Calculated properties

With HISS, we obtain for a silicon dangling bond with three silicon neighbors after hydrogen addition, close to the interface of SiO₂ with Si(001) (distance from interface 2 into the Si: 0.8 Å) (remark: one site in one model; shallow levels aren't counted; a lower structure may be missing) a q for all E_F within the Si band gap of 0.00 e.